Simulation summary

* orthorhombic titanium zirconium germanide (TiZrGe) (Cmcm): MACE-MPA-0 (machine-learned potential) incompressibility 117 GPa
* rhombohedral ordered Sc0.5Al0.5N (R3m), +1.5% (10-10) biaxial strain, out-of-plane dimension fixed: mBJ (remark: doubtful: the k-points may have missed a band edge, or a crossing of bands) m_h* (harmonic average over directions) 2.507 m_e